Simulation summary

| crystal | symmetry | theory | calculated E<sub>g</sub>^dir [eV] |
|---|---|---|---|
| CuHgSBr | Pmc2<sub>1</sub>, orthorhombic | HSE06 hybrid DFT | 1.88 |